Computed values

Calculations on an O vacancy in amorphous In-Sn-Zn oxide (In:Sn:Zn = 4:1:1) with DFT (r2SCAN) (remark: a learned potential made the glass; not checked against measurements; the RPA puts such levels lower in energy; some of its traps are shallow in r2SCAN, and may ionise in a larger cell; leaves out sites that trap nothing; at some sites another trap is over 1 eV lower) yield a standard deviation over sites of the Fermi level at which charge states +2 and 0 have equal formation energy of 0.43 eV, a site-to-site standard deviation of the +2/0 thermodynamic transition level, allowing any energy-lowering hop in each charge state of 0.39 eV and a std. dev. over sites of the (+2/0) charge-state transition level, both charges at a fixed site of 0.29 eV. With ωB97M-V//ωB97X-D3(BJ), we obtain for gaseous Si(allyl)(OMe)3 (name: (allyl)trimethoxysilane) a change in cation energy upon geometry optimization from the neutral structure of -0.80 eV. With RPBE//r²SCAN+rVV10, we obtain for the reaction 1/2 F2(g) → F(surface) on F-covered (23.0 per nm²) rearranged C54-TiSi2(001), starting from the bare surface (1.57 nm² cell) (remark: not checked against measurements; a rebuilt layer, which a real surface needn't reach; r2SCAN+rVV10's magnetism here may be an artefact) an average reaction energy from zero to this coverage of -3.72 eV and a mean ΔE_rxn from 15.3 nm⁻² up to this coverage of -3.58 eV. Calculations on Er-doped polar orthorhombic HfO2 (Pca2₁) with Er on 6.25% of cation sites and charge-compensating vacancies on 1.56% of O sites (clamped to the polar phase's (111) plane at -2% biaxial strain, in its own lowest orientation, one quasi-random Hf30Er2O63 cell) with HSE06 on r²SCAN+rVV10 geometries (remark: not checked against measurements) yield a relative energy (polar Pca2_1 film = 0) of -0.9 meV per formula unit. Calculations on a substitutional silicon impurity at the hafnium site adjacent to an oxygen vacancy in hafnium zirconate (HfZrO4) (Pc, monoclinic) (on the O site with 2 Hf + 2 Zr neighbours at a mean 2.19 Å, net spin 1 μB at charge +1 and 0 μB at charge 0, in a metastable form at charge 0) with DD-r²SCAN (remark: one charge is never the lowest (negative U); the host also self-traps holes; such values missed their lab check) yield a full width at half maximum of the emission band at 0 K for hole capture at charge 0 of 0.50 eV. Calculations on an O atom (bonded to 1 In and 2 Ga; 2.86 Å from the defect) at an O vacancy holding two H (charge 0; as two H on metals; the missing O was bonded to 2 Ga and 1 Zn; nearest metals Zn at 1.7 Å, Ga at 1.9 Å, Ga at 2.1 Å, Ga at 3.1 Å and Zn at 3.3 Å) in amorphous In-Ga-Zn-O (In:Ga:Zn = 1:2:1) with LAK on r²SCAN geometries (remark: such values missed their lab check; a learned potential made the glass) yield a ¹⁷O QCC (C_Q) of 5.13 MHz. With DFT (r2SCAN), we obtain for an O atom (bonded to 3 In and 1 Ga; 3.57 Å from the defect) at two interstitial H from a split H2 (charge 0; as one H on metal and a hydroxyl; the metals nearest to either H are In at 1.7 Å, Ga at 2.5 Å, In at 2.7 Å, In at 2.8 Å and In at 3.0 Å) in amorphous In-Ga-O with In:Ga = 2:1 (remark: such values missed their lab check; a learned potential made the glass) a ¹⁷O QCC (C_Q) of -3.46 MHz and an asymmetry parameter η of the electric field gradient tensor of 0.72. With r²SCAN+rVV10, we obtain for a shorted capacitor of polar (Pca21) HfO2 (001) between Mo(110) electrodes (8 cation planes thick, bcc Mo strained to fit the film, abrupt single-domain model, polarization counted from cubic fluorite, with 1 O added for each outermost cation at its top interface, polarized away from the top interface) (remark: not checked against measurements; an energy is sensitive to the k-mesh; includes any change in the interface's reconstruction) a formation energy of the O-rich interface from the stoichiometric one, referenced to O2 at 0 K without correction of -4.06 eV per O added. With DFT (r2SCAN), we obtain for manganese on the indium sublattice at the P-core 90° Shockley partial dislocation in indium monophosphide (InP) (F-43m, cubic) (Burgers vector 1/6⟨112⟩, line along ⟨110⟩, glide plane (111), core structure: glide set, with the double-period reconstruction, one defect per 16.7 Å of line) (remark: not checked against measurements) a 0/-1 charge-state transition energy in the bulk crystal, away from the dislocation, referenced to the bulk valence band edge of 0.17 eV. With r²SCAN with semicore states, we obtain for an O atom (bonded to 2 In and 1 Ga at 1.82 to 2.17 Å) in amorphous In-Ga-Zn-O (In:Ga:Zn = 4:1:1) (defect-free, quenched sample 5) (remark: such values missed their lab check; a learned potential made the glass) a ¹⁷O QCC (C_Q) of 3.71 MHz. With rev-vdW-DF2, we obtain for CH3C(N)NC* → CH2C(N)NC* + H* on Al/Ru-terminated RuAl(110) (remark: not checked against measurements) a reaction energy with each species adsorbed separately of 0.18 eV. With r²SCAN with half a core hole, we obtain for an O atom (neighbours In at 2.14 Å (which has 5 O), In at 2.17 Å (6 O), In at 2.19 Å (5 O), In at 2.25 Å (5 O); 2.91 Å from the defect) at an O vacancy (charge +2; the missing O was bonded to 2 In and 2 Zn; nearest metals Zn at 2.0 Å, In at 2.2 Å, Zn at 2.3 Å, In at 2.4 Å and In at 3.6 Å) in amorphous In-Zn-O with In:Zn = 2:1 (remark: such values missed their lab check; a learned potential made the glass; includes a lasting rearrangement of the glass) a shift in the O K-edge absorption threshold with respect to the same atom without the defect of 0.02 eV and an O K-edge XANES centroid shift (same atom, with defect minus without) of -0.15 eV.